Simulation summary

monoclinic GaAl₃Sb₃As (Pm) by PET-MAD-S 1.6 (machine-learned potential) → B0 55 GPa
Sc3In2GaN6 (R3) by GGA-PBE → B0 134 GPa
orthorhombic Ta₂AsP (Imm2) by LDA → B0 213 GPa
SnGe7 (P-43m) by LDA → B0 67 GPa